1. LaAlGe (lanthanum aluminum germanide) (space group No. 109), (110) surface plane, film thickness 4.6 Å: PBE surface energy 0.93 J/m²
2. GaAlO₃ (space group No. 148), (112̄0) surface plane, film thickness 4.9 Å: revPBE+D3(BJ) (remark: doubtful: it includes the strain energy of another functional's geometry) surface energy 2.04 J/m²
3. trigonal tellurium, (0001) surface plane, film thickness 11.9 Å: PBEsol surface energy 0.32 J/m²
4. AlVC₂ (space group No. 186), (101̄0) surface plane, film thickness 11.4 Å: PBEsol surface energy 1.90 J/m²
5. tetragonal hafnium(IV) oxide, (100) surface plane, film thickness 10.8 Å: SevenNet-l3i5 (machine-learned potential) surface energy 0.95 J/m²
6. D024 TiPd3 (space group P63/mmc), (0001) surface, 6.8 Å film: PBE surface energy 1.54 J/m²
7. V₂B₃ (space group No. 63), (001) surface plane, film thickness 7.5 Å: PET-OMat-S (machine-learned potential) surface energy 3.65 J/m²
8. Ga2AlPSb2 (space group P3m1), (11-20) surface, 8.4 Å film: PET-OMAD-S (machine-learned potential) surface energy 0.53 J/m²